At the PET-OMat-S (machine-learned potential) level, Ir4 Sc1 Zr1 (space group F-43m) shows a G_H of 105.7 GPa, a VRH Young's modulus of 274.2 GPa, a C11 of 332.9 GPa, a C12 of 172.4 GPa and a C44 of 127.0 GPa.
At the PBE level, Cu2CdHfO4 (space group P-3m1) shows a unit-cell parameter a of 3.429 angstrom, a unit-cell edge length c of 11.36 angstrom, a density ρ of 6.918 g/cm^3 and a mean nearest-neighbour (NN) spacing of 1.912 angstrom.
According to SevenNet-l3i5+D3(BJ) (machine-learned potential), a nanosheet of Br1 N1 Zr1 (strained +2% along both in-plane axes) (remark: without LO-TO splitting) has a highest Γ-point phonon frequency of 580 cm^-1.
According to CHGNet 0.3.0 (machine-learned potential), MgBe2N2 (space group P-3m1) has a C44 of 95.81 GPa, a VRH Poisson's ratio of 0.271, a speed of sound (longitudinal, polycrystalline) of 10.07 km/s, a transverse wave speed c_T in a polycrystalline solid of 5.644 km/s and a Θ_D (elastic) of 945.5 K.